[DFT-r2SCAN] HfTa4Nb (P-3m1): Hf 5d electron count per atom (filled states) = 3.1, hafnium 5d band centre (filled states only, Fermi level at zero) = -1.75 eV, Ta 5d electron count per atom (filled states) = 4.0, tantalum 5d band centre (filled states only, Fermi level at zero) = -1.60 eV, Nb 4d electron count per atom (filled states) = 4.3, niobium 4d band centre (filled states only, Fermi level at zero) = -1.65 eV